Relaxed structures from a DFT study of Bi on Zn's site in ZnTe (F-43m)

They can include metastable forms and reference structures, such as a clean host or a free molecule. Learned potentials proposed many of the starting structures, and made any amorphous part.

A periodic cell (BiTe128Zn127, charge +1), relaxed in DD-r2SCAN (12.7% exact exchange):
256
Lattice="-12.2229 12.2229 12.2229 12.2229 -12.2229 12.2229 12.2229 12.2229 -12.2229" pbc="T T T"
Zn 12.184 9.081 -9.081
Zn 9.08 12.184 -9.081
Te 7.638 7.639 -7.638
Te 13.762 7.597 -7.597
Te 10.692 10.692 -7.624
Te 7.597 13.763 -7.597
Zn 6.11 6.11 -6.11
Zn 12.215 6.082 -6.082
Zn 9.156 9.156 -6.096
Zn 6.081 12.215 -6.082
Te 7.647 4.588 -4.588
Te 13.752 4.568 -4.569
Te 4.588 7.647 -4.588
Te 10.695 7.637 -4.579
Te 7.636 10.696 -4.579
Te 4.568 13.752 -4.568
Zn 6.129 3.06 -3.06
Zn 18.318 3.066 -3.066
Zn 3.06 6.129 -3.06
Zn 9.169 6.111 -3.051
Zn 15.273 6.112 -3.053
Zn 6.111 9.17 -3.051
Zn 12.221 9.166 -3.051
Zn 9.165 12.221 -3.051
Zn 6.111 15.274 -3.053
Zn 3.066 18.318 -3.066
Zn 12.219 3.046 -3.046
Zn 3.046 12.22 -3.046
Te 1.722 1.723 -1.723
Te 7.643 1.529 -1.529
Te 13.751 1.524 -1.524
Te 19.847 1.531 -1.531
Te 4.625 4.625 -1.54
Te 10.695 4.583 -1.526
Te 16.801 4.586 -1.527
Te 1.529 7.643 -1.529
Te 13.748 7.64 -1.527
Te 7.654 7.654 -1.529
Te 4.582 10.695 -1.526
Te 10.698 10.699 -1.529
Te 7.64 13.749 -1.527
Te 1.524 13.752 -1.524
Te 4.585 16.802 -1.527
Te 1.53 19.847 -1.53
Bi -0.001 0 0
Zn 6.131 0 0
Zn 12.222 0 0
Zn 18.313 0 0
Zn 3.141 3.142 0.039
Zn 9.171 3.057 0.002
Zn 15.274 3.057 -0.002
Zn -0.001 6.132 0
Zn 6.14 6.141 0.008
Zn 12.222 6.111 0
Zn 3.057 9.171 0.002
Zn 9.176 9.176 0.003
Zn -0.001 12.223 0
Zn 6.111 12.223 0
Zn 3.057 15.274 -0.001
Zn -0.001 18.314 0
Te 7.643 -1.529 1.53
Te 13.751 -1.524 1.524
Te 19.847 -1.53 1.531
Te 4.598 1.531 1.531
Te 10.693 1.524 1.524
Te 16.802 1.529 1.53
Te 1.53 4.598 1.531
Te 7.643 4.586 1.527
Te 13.75 4.583 1.526
Te -1.53 7.643 1.529
Te 4.585 7.644 1.527
Te 10.696 7.64 1.527
Te 1.524 10.694 1.524
Te 7.64 10.697 1.527
Te -1.525 13.752 1.524
Te 4.582 13.75 1.526
Te 1.529 16.802 1.53
Te -1.531 19.847 1.531
Te 1.723 -1.723 1.723
Te -1.724 1.724 1.723
Zn 12.219 -3.046 3.047
Zn 12.225 3.046 3.047
Zn -3.047 12.219 3.047
Zn 3.046 12.226 3.047
Zn 6.129 -3.06 3.06
Zn 18.318 -3.066 3.067
Zn 3.141 0.039 3.142
Zn 9.171 0.002 3.057
Zn 15.274 -0.002 3.057
Zn 0.038 3.142 3.142
Zn 6.126 3.066 3.067
Zn 18.316 3.06 3.06
Zn -3.061 6.129 3.06
Zn 3.066 6.127 3.067
Zn 9.172 6.111 3.053
Zn 15.275 6.111 3.051
Zn 0.001 9.171 3.057
Zn 6.111 9.172 3.053
Zn 12.224 9.166 3.051
Zn 9.165 12.224 3.052
Zn -0.002 15.274 3.057
Zn 6.111 15.276 3.051
Zn -3.067 18.319 3.067
Zn 3.059 18.316 3.06
Te 7.647 -4.588 4.588
Te 13.752 -4.569 4.569
Te 4.625 -1.54 4.626
Te 10.695 -1.526 4.583
Te 16.801 -1.527 4.586
Te 1.53 1.531 4.598
Te 7.643 1.527 4.586
Te 13.75 1.526 4.583
Te -1.54 4.626 4.626
Te 4.584 4.584 4.584
Te 10.693 4.569 4.569
Te 16.798 4.588 4.588
Te -4.589 7.647 4.588
Te 1.526 7.644 4.586
Te 7.634 7.635 4.576
Te 13.749 7.637 4.579
Te -1.527 10.695 4.583
Te 4.568 10.693 4.569
Te 10.693 10.693 4.58
Te 7.636 13.75 4.579
Te -4.569 13.752 4.569
Te 1.525 13.75 4.583
Te -1.528 16.802 4.586
Te 4.587 16.798 4.588
Zn 6.109 -6.11 6.11
Zn 12.215 -6.082 6.082
Zn 3.059 -3.06 6.13
Zn 9.169 -3.051 6.111
Zn 15.273 -3.053 6.112
Zn -0.001 0 6.132
Zn 6.14 0.008 6.141
Zn 12.222 0 6.112
Zn -3.061 3.06 6.13
Zn 3.066 3.067 6.127
Zn 9.171 3.053 6.112
Zn 15.275 3.051 6.111
Zn -6.111 6.11 6.11
Zn 0.007 6.141 6.141
Zn 6.112 6.113 6.113
Zn 12.23 6.082 6.082
Zn -3.051 9.17 6.111
Zn 3.053 9.172 6.112
Zn 9.162 9.163 6.093
Zn -6.082 12.215 6.082
Zn -0.001 12.223 6.112
Zn 6.081 12.23 6.082
Zn -3.054 15.273 6.112
Zn 3.05 15.276 6.111
Te 7.638 -7.639 7.639
Te 13.762 -7.597 7.597
Te 4.587 -4.588 7.648
Te 10.695 -4.579 7.637
Te 1.529 -1.529 7.644
Te 13.748 -1.527 7.64
Te -1.53 1.529 7.644
Te 4.585 1.527 7.644
Te 10.696 1.527 7.64
Te -4.589 4.588 7.648
Te 1.526 4.586 7.644
Te 7.634 4.576 7.635
Te 13.749 4.579 7.637
Te -7.639 7.638 7.639
Te 4.575 7.635 7.635
Te 10.682 7.597 7.598
Te -4.58 10.696 7.637
Te 1.527 10.697 7.64
Te 7.597 10.683 7.597
Te -1.528 13.749 7.64
Te 4.578 13.75 7.637
Te -7.598 13.763 7.597
Te 7.654 -1.529 7.655
Te -1.53 7.654 7.654
Zn 12.184 -9.081 9.081
Zn 12.261 9.081 9.081
Zn -9.081 12.184 9.081
Zn 9.08 12.261 9.081
Zn 9.156 -6.096 9.156
Zn 6.11 -3.051 9.17
Zn 12.221 -3.051 9.166
Zn 3.056 0.002 9.172
Zn 9.176 0.003 9.177
Zn 0.001 3.057 9.172
Zn 6.111 3.053 9.172
Zn 12.224 3.051 9.166
Zn -3.051 6.111 9.17
Zn 3.053 6.112 9.172
Zn 9.162 6.093 9.163
Zn -6.096 9.156 9.156
Zn 0.003 9.176 9.177
Zn 6.093 9.163 9.163
Zn -3.052 12.221 9.166
Zn 3.051 12.224 9.166
Te 10.499 10.5 10.5
Te 10.692 -7.625 10.692
Te 7.636 -4.579 10.696
Te 4.582 -1.526 10.696
Te 10.698 -1.529 10.699
Te 1.524 1.524 10.694
Te 7.639 1.527 10.697
Te -1.527 4.583 10.696
Te 4.568 4.569 10.694
Te 10.693 4.58 10.694
Te -4.58 7.637 10.696
Te 1.527 7.64 10.697
Te 7.597 7.597 10.683
Te -7.625 10.692 10.692
Te -1.53 10.699 10.699
Te 4.579 10.693 10.694
Zn 9.08 -9.081 12.184
Zn 6.081 -6.082 12.215
Zn 9.165 -3.052 12.221
Zn 3.046 -3.047 12.22
Zn -0.001 0 12.223
Zn 6.111 0 12.223
Zn -3.047 3.046 12.22
Zn 3.046 3.047 12.226
Zn 9.165 3.051 12.225
Zn -6.082 6.082 12.215
Zn -0.001 6.112 12.223
Zn 6.081 6.082 12.231
Zn -9.081 9.081 12.184
Zn -3.052 9.166 12.221
Zn 3.051 9.166 12.225
Zn 9.08 9.081 12.262
Te 7.639 -1.528 13.749
Te -1.528 7.64 13.749
Te 7.596 -7.597 13.763
Te 4.568 -4.569 13.752
Te 1.524 -1.524 13.752
Te -1.525 1.524 13.752
Te 4.582 1.526 13.75
Te -4.569 4.569 13.752
Te 1.525 4.583 13.75
Te 7.636 4.579 13.75
Te -7.598 7.597 13.763
Te 4.578 7.637 13.75
Zn 6.111 -3.053 15.274
Zn 3.057 -0.002 15.274
Zn -0.002 3.057 15.274
Zn 6.111 3.051 15.276
Zn -3.054 6.112 15.274
Zn 3.05 6.111 15.276
Te 4.585 -1.527 16.802
Te 1.529 1.529 16.802
Te -1.528 4.586 16.802
Te 4.588 4.588 16.799
Zn 3.066 -3.067 18.319
Zn -0.001 0 18.314
Zn -3.067 3.066 18.319
Zn 3.059 3.06 18.316
Te 1.53 -1.531 19.847
Te -1.531 1.53 19.847

A periodic cell (BiTe128Zn127, net moment 1 μB), relaxed in DD-r2SCAN (12.7% exact exchange):
256
Lattice="-12.2229 12.2229 12.2229 12.2229 -12.2229 12.2229 12.2229 12.2229 -12.2229" pbc="T T T"
Bi 11.78 11.78 -11.78
Zn 12.252 9.094 -9.094
Zn 9.093 12.253 -9.094
Te 10.704 10.705 -7.658
Te 7.646 7.647 -7.646
Te 13.766 7.571 -7.571
Te 7.57 13.767 -7.571
Zn 6.116 6.117 -6.117
Zn 12.214 6.069 -6.069
Zn 9.175 9.176 -6.12
Zn 6.068 12.214 -6.069
Te 7.642 4.588 -4.588
Te 13.752 4.559 -4.559
Te 4.587 7.642 -4.587
Te 10.691 7.64 -4.584
Te 7.64 10.692 -4.584
Te 4.558 13.753 -4.559
Zn 6.11 3.061 -3.061
Zn 18.327 3.064 -3.063
Zn 3.061 6.11 -3.061
Zn 9.165 6.114 -3.056
Zn 15.275 6.111 -3.052
Zn 6.113 9.165 -3.056
Zn 12.22 9.167 -3.059
Zn 9.166 12.221 -3.059
Zn 6.11 15.276 -3.052
Zn 3.063 18.328 -3.063
Zn 12.219 3.039 -3.039
Zn 3.039 12.22 -3.039
Te 1.529 1.529 -1.529
Te 7.636 1.531 -1.53
Te 13.754 1.519 -1.519
Te 19.856 1.535 -1.535
Te 4.595 4.596 -1.532
Te 10.693 4.584 -1.528
Te 16.803 4.587 -1.527
Te 1.53 7.637 -1.53
Te 7.643 7.643 -1.527
Te 13.747 7.642 -1.53
Te 4.583 10.694 -1.528
Te 10.693 10.694 -1.532
Te 7.642 13.748 -1.53
Te 1.519 13.755 -1.519
Te 4.586 16.804 -1.527
Te 1.535 19.857 -1.535
Zn 6.115 -0.002 0.003
Zn 12.224 -0.005 0.005
Zn 18.333 0 0
Zn 3.045 3.046 -0.049
Zn 9.165 3.055 -0.004
Zn 15.28 3.056 0
Zn -0.003 6.116 0.003
Zn 6.115 6.116 -0.004
Zn 12.222 6.111 -0.002
Zn 3.055 9.166 -0.004
Zn 9.169 9.169 -0.001
Zn -0.005 12.225 0.005
Zn 6.111 12.223 -0.002
Zn 12.217 12.218 -0.002
Zn 3.055 15.281 0
Zn -0.001 18.333 0
Te 7.64 -1.53 1.53
Te 13.754 -1.529 1.529
Te 19.88 -1.518 1.518
Te 4.595 1.547 1.517
Te 10.691 1.522 1.52
Te 16.809 1.529 1.529
Te 1.546 4.596 1.517
Te 7.642 4.587 1.523
Te 13.752 4.583 1.524
Te -1.531 7.641 1.53
Te 4.586 7.643 1.523
Te 10.697 7.641 1.526
Te 1.521 10.692 1.52
Te 7.64 10.697 1.525
Te -1.529 13.755 1.529
Te 4.583 13.752 1.524
Te 1.528 16.81 1.529
Te -1.519 19.881 1.518
Te 1.854 -1.777 1.777
Te -1.777 1.855 1.777
Zn 18.343 -3.047 3.048
Zn 12.227 3.041 3.039
Zn 9.168 6.111 3.047
Zn 6.11 9.169 3.047
Zn 3.04 12.228 3.039
Zn -3.048 18.344 3.048
Zn 6.126 -3.063 3.063
Zn 12.224 -3.054 3.054
Zn 9.167 -0.001 3.056
Zn 15.282 -0.002 3.057
Zn 3.177 0.05 3.144
Zn 6.119 3.062 3.053
Zn 18.318 3.065 3.065
Zn 0.05 3.177 3.144
Zn -3.063 6.127 3.063
Zn 3.061 6.12 3.053
Zn 15.272 6.117 3.053
Zn -0.001 9.168 3.056
Zn 12.222 9.167 3.055
Zn -3.054 12.224 3.054
Zn 9.167 12.222 3.055
Zn -0.003 15.282 3.057
Zn 6.116 15.273 3.053
Zn 3.064 18.319 3.065
Te 7.651 -4.59 4.59
Te 13.749 -4.58 4.58
Te 4.645 -1.538 4.647
Te 10.697 -1.525 4.582
Te 16.807 -1.531 4.583
Te 1.535 1.535 4.589
Te 7.641 1.527 4.583
Te 13.753 1.525 4.581
Te -1.539 4.646 4.647
Te 4.584 4.584 4.579
Te 10.691 4.559 4.556
Te 16.794 4.593 4.59
Te 1.526 7.642 4.583
Te 7.632 7.633 4.571
Te 13.749 7.64 4.581
Te -4.59 7.652 4.59
Te -1.526 10.698 4.582
Te 4.559 10.692 4.556
Te 10.692 10.693 4.583
Te 7.639 13.75 4.581
Te -4.58 13.75 4.58
Te 1.525 13.753 4.581
Te -1.532 16.807 4.583
Te 4.593 16.794 4.59
Zn 6.115 -6.113 6.114
Zn 12.226 -6.107 6.107
Zn 3.064 -3.065 6.127
Zn 9.175 -3.054 6.112
Zn 15.278 -3.058 6.109
Zn -0.001 0 6.113
Zn 12.225 0 6.112
Zn 9.17 3.05 6.106
Zn -3.065 3.065 6.127
Zn 3.063 3.064 6.118
Zn 15.275 3.053 6.113
Zn -6.114 6.116 6.114
Zn 6.109 6.109 6.108
Zn 12.227 6.07 6.068
Zn -3.055 9.176 6.112
Zn 3.049 9.171 6.106
Zn 9.16 9.16 6.097
Zn -6.108 12.227 6.107
Zn -0.001 12.226 6.112
Zn 6.07 12.228 6.068
Zn 12.22 12.22 6.107
Zn -3.058 15.279 6.109
Zn 3.052 15.275 6.113
Zn 6.155 0.005 6.153
Zn 0.004 6.155 6.153
Te 7.643 -7.639 7.639
Te 13.754 -7.627 7.627
Te 10.7 -4.58 7.637
Te 1.528 -1.529 7.636
Te 13.751 -1.529 7.639
Te -1.529 1.529 7.636
Te 4.586 1.528 7.642
Te 10.699 1.529 7.64
Te 1.527 4.587 7.642
Te 7.633 4.571 7.63
Te 13.75 4.581 7.636
Te -7.639 7.644 7.639
Te 4.571 7.633 7.63
Te 10.684 7.576 7.577
Te -4.581 10.701 7.637
Te 1.529 10.699 7.64
Te 7.576 10.684 7.577
Te -7.628 13.755 7.627
Te -1.529 13.751 7.639
Te 4.58 13.75 7.636
Te 4.593 -4.59 7.652
Te 7.666 -1.531 7.664
Te -4.59 4.593 7.652
Te -1.531 7.667 7.664
Zn 12.273 9.079 9.046
Zn 9.078 12.273 9.046
Zn 12.271 -9.177 9.177
Zn 9.17 -6.103 9.161
Zn 6.116 -3.052 9.173
Zn 12.226 -3.057 9.168
Zn 3.055 0 9.165
Zn 9.184 0.005 9.183
Zn 0 3.056 9.165
Zn 6.11 3.053 9.17
Zn 12.222 3.058 9.167
Zn -3.053 6.117 9.173
Zn 3.052 6.111 9.17
Zn 9.158 6.096 9.158
Zn -6.104 9.171 9.161
Zn 0.004 9.184 9.182
Zn 6.095 9.158 9.158
Zn -3.058 12.227 9.168
Zn 3.058 12.223 9.167
Zn -9.177 12.272 9.177
Te 10.445 10.446 10.368
Te 10.705 -7.627 10.677
Te 7.639 -4.581 10.696
Te 4.583 -1.524 10.694
Te 10.702 -1.531 10.701
Te 1.519 1.519 10.691
Te 7.642 1.53 10.698
Te -1.524 4.583 10.694
Te 4.558 4.559 10.693
Te 10.694 4.587 10.694
Te -4.581 7.64 10.696
Te 1.53 7.642 10.698
Te 7.57 7.571 10.679
Te -7.628 10.706 10.677
Te -1.531 10.703 10.701
Te 4.586 10.694 10.694
Zn 9.078 -9.046 12.173
Zn 6.07 -6.068 12.218
Zn 9.167 -3.055 12.224
Zn 3.04 -3.039 12.218
Zn 6.111 0.003 12.223
Zn -3.039 3.041 12.218
Zn 3.039 3.039 12.226
Zn 9.166 3.06 12.225
Zn -6.068 6.07 12.218
Zn 0.002 6.111 12.223
Zn 6.068 6.069 12.232
Zn -9.046 9.079 12.173
Zn 9.093 9.094 12.193
Zn -3.056 9.167 12.224
Zn 3.059 9.167 12.225
Te 7.64 -1.525 13.749
Te -1.526 7.641 13.749
Te 7.576 -7.577 13.762
Te 4.559 -4.556 13.754
Te 1.521 -1.52 13.754
Te -1.521 1.522 13.754
Te 4.583 1.529 13.752
Te -4.556 4.559 13.754
Te 1.528 4.584 13.752
Te 7.64 4.584 13.754
Te -7.578 7.576 13.761
Te 4.584 7.64 13.754
Zn 6.11 -3.047 15.277
Zn 3.055 0.004 15.28
Zn 0.004 3.055 15.28
Zn 6.113 3.056 15.281
Zn -3.048 6.111 15.277
Zn 3.055 6.114 15.281
Te 4.586 -1.522 16.803
Te 1.53 1.531 16.809
Te -1.523 4.587 16.803
Te 4.587 4.588 16.804
Zn 3.061 -3.052 18.326
Zn -3.053 3.062 18.326
Zn 3.061 3.061 18.336
Te 1.546 -1.517 19.85
Te -1.518 1.547 19.85

A periodic cell (BiTe128Zn127, charge -1), relaxed in DD-r2SCAN (12.7% exact exchange):
256
Lattice="-12.2229 12.2229 12.2229 12.2229 -12.2229 12.2229 12.2229 12.2229 -12.2229" pbc="T T T"
Te 10.713 10.681 -7.661
Zn 6.121 6.117 -6.113
Zn 9.183 9.174 -6.13
Zn 15.281 9.158 -6.117
Zn 6.113 12.227 -6.115
Te 7.637 4.58 -4.581
Te 13.75 4.583 -4.584
Te 10.694 7.639 -4.59
Te 16.805 7.637 -4.58
Te 4.621 7.677 -4.589
Te 7.656 10.706 -4.595
Te 13.746 10.694 -4.594
Te 4.584 13.746 -4.584
Te 10.695 13.747 -4.592
Te 4.582 19.858 -4.576
Zn 6.105 3.055 -3.055
Zn 12.227 3.057 -3.055
Zn 18.254 3.109 -3.087
Zn 9.169 6.113 -3.06
Zn 15.246 6.139 -3.057
Zn 6.139 9.194 -3.055
Zn 12.212 9.179 -3.067
Zn 3.056 12.223 -3.053
Zn 9.177 12.225 -3.06
Zn 6.132 15.257 -3.058
Zn 3.113 6.169 -3.048
Zn 3.099 18.284 -3.046
Te 1.601 1.618 -1.579
Te 13.755 1.531 -1.528
Te 4.599 4.6 -1.525
Te 10.694 4.582 -1.53
Te 16.759 4.631 -1.52
Te 1.53 7.645 -1.527
Te 7.65 7.648 -1.529
Te 13.728 7.659 -1.527
Te 4.588 10.698 -1.527
Te 10.694 10.699 -1.526
Te 7.652 13.739 -1.523
Te 1.527 13.75 -1.529
Te 4.617 16.769 -1.521
Te 1.611 19.788 -1.513
Te 19.619 1.778 -1.274
Zn 6.087 0.001 -0.003
Zn 12.225 0.004 -0.005
Zn 9.164 3.047 -0.01
Zn 3.091 3.073 0.034
Zn 15.272 3.061 0.008
Zn 6.125 6.119 -0.003
Zn 12.217 6.113 -0.001
Zn 3.055 9.17 -0.001
Zn 9.171 9.172 0.006
Zn 6.116 12.22 0.007
Zn 3.058 15.272 0.005
Zn 0.008 18.336 0.009
Zn 6.106 18.336 0.008
Zn 18.256 -0.034 0.063
Zn 2.993 21.43 0.09
Te 1.493 -1.431 1.494
Te 10.691 1.522 1.522
Te 1.528 4.595 1.528
Te 7.637 4.568 1.514
Te 13.742 4.587 1.533
Te -1.528 7.645 1.531
Te 4.58 7.636 1.517
Te 10.694 7.636 1.529
Te 1.512 10.696 1.513
Te 7.641 10.693 1.535
Te 13.74 10.701 1.532
Te 4.584 13.746 1.529
Te -1.53 13.75 1.527
Te 1.536 16.794 1.537
Te 4.584 19.857 1.532
Te 4.58 1.512 1.55
Te 16.762 1.535 1.579
Te -1.58 1.618 1.602
Te -1.514 19.788 1.612
Zn 12.22 -3.039 3.038
Zn 3.049 -0.096 3.05
Zn 6.106 3.044 3.049
Zn 9.163 6.088 3.036
Zn 3.035 12.22 3.036
Zn 0.089 21.43 2.994
Zn 9.157 -0.005 3.051
Zn 15.249 -0.003 3.086
Zn 21.386 -0.025 3.055
Zn 12.217 3.047 3.051
Zn 0.033 3.074 3.092
Zn 18.321 3.068 3.076
Zn 3.055 6.113 3.056
Zn 15.269 6.116 3.063
Zn -3.048 6.169 3.113
Zn -0.002 9.17 3.055
Zn 6.104 9.157 3.052
Zn 12.211 9.169 3.064
Zn -3.054 12.223 3.057
Zn 9.17 12.224 3.067
Zn 0.004 15.272 3.059
Zn 6.115 15.271 3.06
Zn -3.047 18.284 3.1
Zn 3.063 18.334 3.063
Te 7.625 7.596 4.543
Te 4.539 10.679 4.54
Te 13.761 -4.555 4.558
Te 4.611 -1.539 4.612
Te 10.69 -1.528 4.581
Te 16.813 -1.527 4.579
Te 1.55 1.512 4.581
Te 7.64 1.525 4.584
Te 13.73 1.527 4.601
Te 19.86 1.527 4.578
Te -1.526 4.6 4.6
Te 4.575 4.571 4.576
Te 10.691 4.568 4.573
Te 16.791 4.592 4.602
Te 1.516 7.636 4.581
Te 13.742 7.639 4.589
Te -4.59 7.677 4.621
Te -1.528 10.698 4.589
Te 10.678 10.678 4.59
Te -4.585 13.746 4.585
Te 1.528 13.746 4.585
Te 7.621 13.734 4.586
Te -1.522 16.769 4.618
Te 4.587 16.799 4.588
Te -4.577 19.858 4.583
Te 1.531 19.857 4.586
Zn 6.111 -6.113 6.112
Zn 12.227 -6.072 6.079
Zn 9.164 -3.058 6.111
Zn 15.286 -3.047 6.108
Zn -0.003 0.001 6.088
Zn 6.121 -0.003 6.122
Zn 12.207 -0.004 6.122
Zn 3.048 3.044 6.107
Zn -3.056 3.055 6.106
Zn 9.162 3.052 6.11
Zn 15.268 3.053 6.121
Zn -6.114 6.117 6.121
Zn -0.004 6.119 6.126
Zn 6.099 6.101 6.1
Zn 12.211 6.096 6.104
Zn -3.056 9.194 6.14
Zn 3.051 9.157 6.104
Zn 9.079 9.154 6.101
Zn 15.271 9.164 6.122
Zn 6.092 12.139 6.093
Zn -6.116 12.227 6.114
Zn 0.006 12.22 6.116
Zn -3.059 15.257 6.132
Zn 3.059 15.271 6.116
Zn 0.007 18.335 6.107
Te 7.64 -7.638 7.641
Te 13.843 -7.515 7.581
Te 10.694 -4.583 7.638
Te 7.646 -1.53 7.647
Te 13.751 -1.528 7.639
Te 4.583 1.525 7.641
Te 10.69 1.529 7.645
Te -4.582 4.581 7.638
Te 1.514 4.568 7.638
Te 7.632 4.576 7.633
Te 13.749 4.58 7.642
Te 4.543 7.596 7.626
Te 10.666 7.612 7.598
Te 7.569 10.638 7.57
Te 1.534 10.693 7.642
Te 13.731 10.673 7.649
Te 4.585 13.734 7.622
Te -1.53 7.649 7.651
Te -4.596 10.706 7.657
Te -1.524 13.739 7.653
Zn 12.365 -9.029 9.118
Zn 12.267 9.013 9.134
Zn 6.101 9.154 9.08
Zn 9.178 -6.117 9.179
Zn 6.11 -3.058 9.165
Zn 12.225 -3.058 9.165
Zn 3.049 -0.005 9.158
Zn 9.169 -0.001 9.17
Zn -0.011 3.048 9.165
Zn 6.109 3.052 9.163
Zn 12.22 3.06 9.171
Zn -3.061 6.113 9.17
Zn 3.036 6.088 9.164
Zn 9.164 6.105 9.165
Zn -6.131 9.174 9.184
Zn 0.006 9.172 9.172
Zn -3.061 12.225 9.177
Zn 3.066 12.224 9.171
Bi 9.684 12.557 9.685
Te 10.696 -7.652 10.697
Te 7.637 -4.583 10.695
Te 4.58 -1.529 10.691
Te 10.692 -1.533 10.693
Te 1.521 1.522 10.692
Te 7.644 1.529 10.691
Te -1.531 4.582 10.695
Te 4.572 4.569 10.692
Te 10.697 4.586 10.698
Te -4.591 7.639 10.694
Te 1.528 7.636 10.695
Te 7.597 7.612 10.667
Te -7.662 10.681 10.713
Te -1.527 10.699 10.694
Te 4.589 10.678 10.678
Te -4.593 13.747 10.695
Te 11.065 10.253 11.066
Zn 11.559 -11.515 11.56
Zn 6.078 -6.073 12.228
Zn 12.213 -6.114 12.214
Zn 9.164 -3.058 12.226
Zn 3.037 -3.04 12.221
Zn -0.006 0.004 12.226
Zn 6.121 -0.004 12.208
Zn 12.213 0.002 12.214
Zn 3.05 3.047 12.218
Zn -3.056 3.058 12.228
Zn 9.17 3.06 12.221
Zn -0.001 6.114 12.218
Zn 6.104 6.097 12.212
Zn -3.068 9.179 12.213
Zn 3.063 9.169 12.212
Zn 9.134 9.013 12.268
Zn 9.117 -9.03 12.366
Te 4.6 1.527 13.731
Te 1.532 4.588 13.743
Te 4.588 7.639 13.743
Te -1.528 7.659 13.729
Te -4.595 10.694 13.747
Te 1.532 10.701 13.742
Te 7.648 10.673 13.732
Te 7.58 -7.515 13.844
Te 4.557 -4.556 13.761
Te 7.638 -1.528 13.752
Te -1.529 1.531 13.756
Te -4.585 4.583 13.751
Te 7.641 4.58 13.75
Zn -3.058 6.14 15.247
Zn 6.107 -3.047 15.287
Zn 3.085 -0.003 15.25
Zn 0.007 3.061 15.273
Zn 6.12 3.053 15.269
Zn 3.062 6.117 15.27
Zn -6.118 9.158 15.282
Zn 6.121 9.164 15.272
Te 4.578 -1.527 16.814
Te 1.578 1.535 16.763
Te -1.521 4.631 16.76
Te 4.601 4.592 16.792
Te -4.581 7.637 16.806
Zn 0.062 -0.034 18.256
Zn -3.088 3.109 18.255
Zn 3.075 3.068 18.321
Te -1.275 1.778 19.62
Te 4.577 1.527 19.86
Zn 3.053 -0.025 21.387
